- Mo3Nb4Ti2 (P-3m1, no. 164): DFT-r2SCAN mean interband ε2 from 800 to 2500 nm 55